Simulation summary

formula; space group; theory; energy separation ΔE to the next valence band [eV]
KP3Zn4; R-3m; r2SCAN meta-GGA; 0.00
AuNbO8P2; C2/m; r2SCAN meta-GGA; 0.00
Hg3S2Tl2; Cmmm; r2SCAN+rVV10; 0.97
Na3Nd2S6Y; C2/m; r2SCAN meta-GGA; 0.00